Calculated properties

Formula	Theory	Remark	Nearest-neighbour distance to Zr at the foot of the step [angstrom]	Absolute Hirshfeld spin magnetic moment at the base of the step [μB]
lone Ni adatom on stepped Zr(0001) at the B step (triangular microfacet)	PBEsol	the adatom is metastable, as it's lower once it enters or rearranges the surface	2.41	0.00